Calculated properties

crystal, symmetry, case, method, remark, result
titanium trialuminide (Al3Ti), I4/mmm, "freestanding 0.79-nm-thick (101)-oriented thin film, D022 structure, 9 atomic layers, both faces Al-terminated and cut 0.87 Å above the next Al layer, 300 K, current along [1-1-1]", r2SCAN, not checked against measurements, ballistic conductance per width 3.96 G₀/nm; ballistic conductance per cross-sectional area 0.391 ×10¹⁵ S/m²; ratio to the bulk's ballistic conductance per area 0.757; ratio to the bulk's conductivity (at the same constant relaxation time) 0.542
rhodium aluminide (RhAl), Pm-3m, "freestanding 1.89-nm-thick (110)-oriented thin film, 9 ML, T = 300 K, I ∥ [1-10]", PBEsol + non-self-consistent spin-orbit coupling on rescaled r2SCAN geometries, not checked against measurements, ballistic conductance per width 7.95 G₀/nm; ballistic conductance per cross-sectional area 0.326 ×10¹⁵ S/m²; ratio to the bulk's ballistic conductance per area 0.773; ratio to the bulk's conductivity (at the same constant relaxation time) 0.640
Al3Sc, Pm-3m, "free-standing 0.72 nm thick (110) film, 5 atomic layers, both faces Al-terminated, with 4.2 Cl atoms/nm² adsorbed in an ordered layer on the top face, 300 K, current along [001]", r2SCAN, not checked against measurements, ballistic conductance per width 6.04 G₀/nm; ballistic conductance per cross-sectional area 0.648 ×10¹⁵ S/m²; ratio to the bulk's ballistic conductance per area 1.11; ratio to the bulk's conductivity (at the same constant relaxation time) 0.824; ratio to the clean film's ballistic conductance (along the same crystal direction) 0.819
molybdenum disilicide (MoSi2), I4/mmm, "freestanding 0.68-nm-thick (110)-oriented thin film, slab of 3 atomic layers, ordered F adlayer (5.6 atoms/nm²) on the top surface, 300 K, transport along [1-1-1]", RPBE on rescaled r2SCAN geometries, not checked against measurements, ballistic conductance per width (Fermi level shifted by -0.2 eV) 7.12 G₀/nm; ballistic conductance per width (Fermi level shifted by -0.1 eV) 6.47 G₀/nm; ballistic conductance per width (Fermi level shifted by +0.1 eV) 3.87 G₀/nm; ballistic conductance per width (Fermi level shifted by +0.2 eV) 4.20 G₀/nm
tantalum (Ta), Im-3m, "freestanding 0.67-nm-thick (111)-oriented thin film, 7 ML, T = 300 K, I ∥ [10-1]", PBEsol + non-self-consistent spin-orbit coupling on rescaled r2SCAN geometries, not checked against measurements; functionals differ widely on its moments, ballistic conductance per width (Fermi level shifted by -0.2 eV) 6.40 G₀/nm; ballistic conductance per width (Fermi level shifted by -0.1 eV) 6.49 G₀/nm; ballistic conductance per width (Fermi level shifted by +0.1 eV) 5.03 G₀/nm; ballistic conductance per width (Fermi level shifted by +0.2 eV) 4.52 G₀/nm
Mo3Al, Pm-3n, "free-standing 0.46 nm thick (111) film, 7 atomic layers, both faces Al-terminated, 300 K, current along [10-1]", PBEsol + non-self-consistent spin-orbit coupling on rescaled r2SCAN geometries, not checked against measurements, ballistic conductance per width (Fermi level shifted by -0.2 eV) 1.18 G₀/nm; ballistic conductance per width (Fermi level shifted by -0.1 eV) 2.00 G₀/nm; ballistic conductance per width (Fermi level shifted by +0.1 eV) 2.43 G₀/nm; ballistic conductance per width (Fermi level shifted by +0.2 eV) 2.41 G₀/nm
titanium aluminide (TiAl), P4/mmm, "freestanding 0.46-nm-thick (111)-oriented thin film, 2-atomic-layer film at 300 K, current flow parallel to [11-2], indexed in the four-atom cell setting", r2SCAN, "not checked against measurements; a lower magnetic state may have been missed; magnetic here, unlike the bulk, perhaps spuriously", ballistic conductance per width (Fermi level shifted by -0.2 eV) 3.27 G₀/nm; ballistic conductance per width (Fermi level shifted by -0.1 eV) 3.94 G₀/nm; ballistic conductance per width (Fermi level shifted by +0.1 eV) 4.65 G₀/nm; ballistic conductance per width (Fermi level shifted by +0.2 eV) 4.41 G₀/nm
iridium (Ir), Fm-3m, "freestanding 1.16-nm-thick (100)-oriented thin film, slab of 6 atomic layers, ordered O adlayer (6.7 atoms/nm²) on the top surface, 300 K, transport along [001]", RPBE on rescaled r2SCAN geometries, not checked against measurements, ballistic conductance per width 19.7 G₀/nm; ballistic conductance per cross-sectional area 1.31 ×10¹⁵ S/m²; ratio to the bulk's ballistic conductance per area 0.650; ratio to the bulk's conductivity (at the same constant relaxation time) 0.379; ratio to the clean film's ballistic conductance (along the same crystal direction) 0.763
nickel monosilicide (NiSi), Pnma, "freestanding 0.84-nm-thick (001)-oriented thin film, atomic layers: 12, termination: Si on Ni (both surfaces), as-cut outer layer spacing: 0.59 Å, adsorbate: F (ordered, top surface), coverage: 5.9 atoms/nm², temperature: 300 K, current direction: [100]", PBEsol on rescaled r2SCAN geometries, not checked against measurements, ballistic conductance per width 4.45 G₀/nm; ballistic conductance per cross-sectional area 0.414 ×10¹⁵ S/m²; ratio to the bulk's ballistic conductance per area 0.632; ratio to the bulk's conductivity (at the same constant relaxation time) 0.300
tantalum nitride (TaN), P-6m2, "freestanding 1.78-nm-thick (10-10)-oriented thin film, 14 atomic layers thick, inequivalent surfaces, Ta termination on top, current in the [1-210] direction at 300 K", r2SCAN, not checked against measurements, ballistic conductance per width (Fermi level shifted by -0.2 eV) 9.69 G₀/nm; ballistic conductance per width (Fermi level shifted by -0.1 eV) 10.2 G₀/nm; ballistic conductance per width (Fermi level shifted by +0.1 eV) 8.65 G₀/nm; ballistic conductance per width (Fermi level shifted by +0.2 eV) 7.29 G₀/nm
molybdenum phosphide (MoP), P-6m2, "freestanding 1.11-nm-thick (0001)-oriented thin film, 7-atomic-layer slab, Mo termination on both surfaces, ordered F overlayer adsorbed on the upper one at a coverage of 5.5 atoms/nm², 300 K, current ∥ [1-100]", PBEsol on rescaled r2SCAN geometries, not checked against measurements; functionals differ widely on its moments, ballistic conductance per width (Fermi level shifted by -0.2 eV) 9.89 G₀/nm; ballistic conductance per width (Fermi level shifted by -0.1 eV) 9.92 G₀/nm; ballistic conductance per width (Fermi level shifted by +0.1 eV) 8.26 G₀/nm; ballistic conductance per width (Fermi level shifted by +0.2 eV) 7.82 G₀/nm
AlIr, Pm-3m, "freestanding 0.64-nm-thick (110)-oriented thin film, slab of 3 atomic layers, ordered H adlayer (7.9 atoms/nm²) on the top surface, 300 K, transport along [001]", RPBE on rescaled r2SCAN geometries, not checked against measurements, ballistic conductance per width 7.47 G₀/nm; ballistic conductance per cross-sectional area 0.900 ×10¹⁵ S/m²; ratio to the bulk's ballistic conductance per area 2.61; ratio to the bulk's conductivity (at the same constant relaxation time) 1.99; ratio to the clean film's ballistic conductance (along the same crystal direction) 0.864
osmium (Os), P6_3/mmc, "freestanding 0.86-nm-thick (0001)-oriented thin film, 4 ML, T = 300 K, I ∥ [11-20]", r2SCAN, not checked against measurements, ballistic conductance per width 16.2 G₀/nm; ballistic conductance per cross-sectional area 1.45 ×10¹⁵ S/m²; ratio to the bulk's ballistic conductance per area 1.24; ratio to the bulk's conductivity (at the same constant relaxation time) 1.10
niobium arsenide (NbAs), I4_1md, "freestanding 2.36-nm-thick (001)-oriented thin film, 16 atomic layers thick, inequivalent surfaces, Nb termination on top, T = 300 K, current ∥ the more conductive in-plane ⟨100⟩ axis", PBEsol on rescaled r2SCAN geometries, not checked against measurements, ballistic conductance per width (Fermi level shifted by -0.2 eV) 11.5 G₀/nm; ballistic conductance per width (Fermi level shifted by -0.1 eV) 10.0 G₀/nm; ballistic conductance per width (Fermi level shifted by +0.1 eV) 6.47 G₀/nm; ballistic conductance per width (Fermi level shifted by +0.2 eV) 6.05 G₀/nm
rhodium (Rh), Fm-3m, "freestanding 1.33-nm-thick (100)-oriented thin film, 7 ML, T = 300 K, I ∥ [001]", RPBE on rescaled r2SCAN geometries, not checked against measurements, ballistic conductance per width 31.0 G₀/nm; ballistic conductance per cross-sectional area 1.78 ×10¹⁵ S/m²; ratio to the bulk's ballistic conductance per area 0.765; ratio to the bulk's conductivity (at the same constant relaxation time) 0.594
Ag, Fm-3m, "free-standing 4.03 nm thick (111) film, 17 atomic layers, 300 K, current along [10-1]", RPBE on rescaled r2SCAN geometries, not checked against measurements, ballistic conductance per width 45.2 G₀/nm; ballistic conductance per cross-sectional area 0.847 ×10¹⁵ S/m²; ratio to the bulk's ballistic conductance per area 0.978; ratio to the bulk's conductivity (at the same constant relaxation time) 0.950
ruthenium aluminide (RuAl), Pm-3m, "freestanding 0.75-nm-thick (100)-oriented thin film, 5-atomic-layer slab, Al termination on both surfaces, ordered O overlayer adsorbed on the upper one at a coverage of 5.6 atoms/nm², 300 K, current ∥ [010]", r2SCAN, not checked against measurements, ballistic conductance per width 5.26 G₀/nm; ballistic conductance per cross-sectional area 0.547 ×10¹⁵ S/m²; ratio to the bulk's ballistic conductance per area 0.432; ratio to the bulk's conductivity (at the same constant relaxation time) 0.344; ratio to the clean film's ballistic conductance (along the same crystal direction) 1.10
Ru, P63/mmc, "free-standing 0.85 nm thick (0001) film, 4 atomic layers, 300 K, current along [1-100]", PBEsol on rescaled r2SCAN geometries, not checked against measurements, ballistic conductance per width 20.1 G₀/nm; ballistic conductance per cross-sectional area 1.84 ×10¹⁵ S/m²; ratio to the bulk's ballistic conductance per area 1.30; ratio to the bulk's conductivity (at the same constant relaxation time) 0.987
aluminum (Al), Fm-3m, "freestanding 1.15-nm-thick (111)-oriented thin film, slab of 5 atomic layers, ordered F adlayer (7.3 atoms/nm²) on the top surface, 300 K, transport along [1-21]", r2SCAN, not checked against measurements, ballistic conductance per width 16.2 G₀/nm; ballistic conductance per cross-sectional area 1.09 ×10¹⁵ S/m²; ratio to the bulk's ballistic conductance per area 0.767; ratio to the bulk's conductivity (at the same constant relaxation time) 0.549; ratio to the clean film's ballistic conductance (along the same crystal direction) 0.764
gold (Au), Fm-3m, "freestanding 0.48-nm-thick (111)-oriented thin film, 2 ML, T = 300 K, I ∥ [10-1]", PBEsol on rescaled r2SCAN geometries, not checked against measurements, ballistic conductance per width 6.19 G₀/nm; ballistic conductance per cross-sectional area 1.02 ×10¹⁵ S/m²; ratio to the bulk's ballistic conductance per area 1.11; ratio to the bulk's conductivity (at the same constant relaxation time) 1.06
Mo, Im-3m, "free-standing 2.37 nm thick (100) film, 15 atomic layers, 300 K, current along [001]", PBEsol on rescaled r2SCAN geometries, not checked against measurements, ballistic conductance per width 25.6 G₀/nm; ballistic conductance per cross-sectional area 0.844 ×10¹⁵ S/m²; ratio to the bulk's ballistic conductance per area 0.643; ratio to the bulk's conductivity (at the same constant relaxation time) 0.420
tungsten (W), Im-3m, "freestanding 0.67-nm-thick (110)-oriented thin film, slab of 3 atomic layers, ordered H adlayer (7 atoms/nm²) on the top surface, 300 K, transport along [1-1-1]", RPBE on rescaled r2SCAN geometries, not checked against measurements, ballistic conductance per width (Fermi level shifted by -0.2 eV) 10.5 G₀/nm; ballistic conductance per width (Fermi level shifted by -0.1 eV) 9.65 G₀/nm; ballistic conductance per width (Fermi level shifted by +0.1 eV) 9.99 G₀/nm; ballistic conductance per width (Fermi level shifted by +0.2 eV) 10.9 G₀/nm
PtSi, Pnma, "free-standing 0.72 nm thick (010) film, 4 atomic layers, 300 K, current along [001]", PBEsol on rescaled r2SCAN geometries, not checked against measurements, ballistic conductance per width 3.74 G₀/nm; ballistic conductance per cross-sectional area 0.403 ×10¹⁵ S/m²; ratio to the bulk's ballistic conductance per area 1.01; ratio to the bulk's conductivity (at the same constant relaxation time) 0.546
titanium nitride (TiN), Fm-3m, "freestanding 0.42-nm-thick (100)-oriented thin film, 2 ML, T = 300 K, I ∥ [001]", PBEsol on rescaled r2SCAN geometries, not checked against measurements, ballistic conductance per width 6.83 G₀/nm; ballistic conductance per cross-sectional area 1.26 ×10¹⁵ S/m²; ratio to the bulk's ballistic conductance per area 1.11; ratio to the bulk's conductivity (at the same constant relaxation time) 0.919